Within PBEsol, the mercury zinc telluride HgZn2Te3 (C2) is found to have an E_form of -0.21 eV atom⁻¹.